* ZnTiNb2O8 (space group P2): r2SCAN+rVV10 average volume per atom 10.9 Å³ per atom
* In$_2$(CN$_2$)$_3$ (space group R$\bar{3}$c, No. 167): r2SCAN average volume per atom 14.1 Å³ per atom